Simulation summary

* aqueous [Sn(C$_{2}$O$_{4}$)$_{2}$(H$_{2}$O)$_{2}$] complex, octahedral, singlet, ligand bound by 4 carboxyl O; ligand, in any protonation state: oxalate: ωB97M-V/SMD//B3LYP-D4 with no outer waters IAO partial charge of Sn 2.06 e, mean intrinsic atomic orbital charge per oxalate ligand -1.28 e, mean net charge per inner-sphere water molecule in the intrinsic atomic orbital basis 0.25 e, maximum hydrogen IAO charge 0.465 e